A (311)-oriented surface of cubic intermetallic Mg3Ga [Pm-3m, no. 221] (film thickness 11.7 Å) was studied in PET-OMat-S (machine-learned potential), where its surface energy per unit area equals 0.64 J/m^2.
Within Hartree-Fock, Bi on the Pt site in monoclinic calcium copper platinum oxide (Ca7CuPt2O12) [C2, no. 5] (1 in every 4 substituted) is found to have a net spin magnetic moment per cell of 1 Bohr magnetons and a largest single-site spin moment (m_max) of 0.928 Bohr magnetons.
MgPb4Se5 [C2/m] was studied in r2SCAN+rVV10 (remark: doubtful: it includes the strain energy of another functional's geometry), where its ΔH_f equals -0.82 eV/atom.
Within HSE06 hybrid DFT, a (110)-oriented surface of monoclinic thallium mercury bromide (Tl2HgBr4) [C2/m, no. 12] (film thickness 8.4 Å) is found to have an electron affinity of 3.06 eV.
tetragonal Ce4Cu4O4Te3S [I4mm, no. 107] was studied in SOGGA (remark: doubtful: it includes the strain energy of another functional's geometry), where its CeCuOTe–CeCuOS mixing energy (P4/nmm endmembers as reference) equals 9.187 meV per atom.
A (001)-oriented surface of monoclinic Ge2Si [P2/m, no. 10] (H-capped slab of thickness 9.7 Å) was studied in DFT-LDA, where its ionization potential equals 4.53 eV.
A neutral Nb-on-Cr antisite in Nb2CrMn [Fm-3m] (32-atom cell) was studied in DFT (PBEsol), where its near-Fermi-level density of states (DOS, window half-width ≈ 0.4 eV) equals 0.778 states/eV per atom.
Within HSE06 hybrid DFT, a neutral N interstitial in V6FeIr [Pm-3] (32-atom cell) is found to have a near-Fermi-level density of states (DOS, window half-width ≈ 0.4 eV) of 0.476 states/eV per atom.
Within DFT (PBEsol), a (001)-oriented surface of orthorhombic intermetallic LiCeSn2 [Cmcm, no. 63] (film thickness 9.0 Å) is found to have a surface energy per unit area of 0.65 J/m^2.
Within r2SCAN meta-GGA, the neutral Ag vacancy (site 3 of 3) in orthorhombic intermetallic La4PdAg3 [Pmm2, no. 25] (32 atoms per supercell, pure elements as reference) is found to have a defect formation enthalpy ΔH_f of 1.17 eV.
tetragonal intermetallic Cd3NiAu2 [P4/mmm, no. 123] was studied in r2SCAN meta-GGA, where its a equals 3.062 Å, its c lattice constant equals 11.18 Å, its density ρ equals 12.51 g/cm^3, its nearest-neighbor distance averaged over all atoms equals 2.816 Å and its average bond length from Ni to its 12 closest atoms equals 2.816 Å.
Within r2SCAN+rVV10, hexagonal intermetallic MnCuGa [P-62m, no. 189] (remark: doubtful: it includes the strain energy of another functional's geometry) is found to have a ΔH_f of -0.18 eV/atom.